First-principles data

[DFT-r2SCAN] 4H-SiC, V_Si-B_C pair, Si_h–C_k site pair, total magnetization 0 μ_B (q = +3) and 1 μ_B (q = +2) (remark: it has rearranged away from the named sites; the spin is unsure; may be a broken-symmetry spin state; one charge is never the lowest (negative U)): configuration-coordinate difference ΔQ between the q = +3 and q = +2 equilibrium geometries = 0.79 amu^½ Å, maximum atomic displacement between charge states +3 and +2 = 0.11 Å
[DFT-r2SCAN] anatase (TiO₂), Cr_Ti defect, total magnetic moment 2 μB for q = 0 and 3 μB for q = -1: configuration-coordinate difference ΔQ between the q = 0 and q = -1 equilibrium geometries = 1.64 amu^½ Å, maximum atomic displacement between charge states 0 and -1 = 0.11 Å